r²SCAN gives a cerium-for-niobium substitution in beta-Nb2C (on 1 of 18 sublattice sites) a substitutional energy of 2.51 eV.

DD-r2SCANH gives a phosphorus-for-sulfur substitution in MoSTe (Pnma) (on 1 of 8 sublattice sites) (remark: doubtful: a missing or small moment may come from starting with too little spin, or none) a theoretical largest spacing between adjacent energy levels near the Fermi level of 0.601 eV, a theoretical energy of the lowest unoccupied state relative to the highest occupied state of 0.000 eV, a total spin magnetic moment of the cell of 0.000 μB and a largest on-site spin moment of 0.000 μB.

revTPSS predicts that Cd substituting for In (site 2 of 2) in Mg12PtIn3 (P4/mmm) (1 in 6) (remark: doubtful: it includes the strain energy of another functional's geometry) has a substitutional energy of 0.16 eV.

revTPSS predicts that the (100) surface of IrSiTe (P21/c) (17.3 Å film) has an electron affinity of 4.60 eV.

r²SCAN predicts that a film with its surfaces parallel to the (010) planes of Zr2O (ca. 8 Å thick, outermost zirconium exchanged for titanium) has a workfunction of 3.43 eV.

PBEsol gives RuAl3 (P4_2/mnm) a volume per atom of 17.2 Å^3/atom.

PBEsol gives FeIr2 (P2_1/m) a lattice parameter a of 3.696 Å, a b-axis length of 3.776 Å and a unit-cell parameter c of 5.927 Å.

r²SCAN predicts that Y2HfZrZn12 (P-6m2) has a ΔEf of -0.30 eV/atom.